Compound & Functional & Energy relative to the starting structure [eV] \\
\hline
Si: silicon with 1 N and 2 O added, and 2 Si removed, in charge state −1, structure e6bea4 & PBEsol & -0.40 \\
HfO2: the (−111) surface of monoclinic HfO2 with 4 H added and 1 O removed, structure 6f7a7d & PBEsol & 0.73 \\
In2O3: In2O3 with 1 F and 2 H added, structure f3ecdc & PBEsol & 0.47 \\
ZrO2: monoclinic ZrO2 with 2 N and 3 H added, in charge state +1, structure 8343ca & r2SCAN meta-GGA & -1.44 \\
GaN: the GaN(10−10) surface with 2 Cl and 1 H added, structure d99123 & PBEsol & -0.27 \\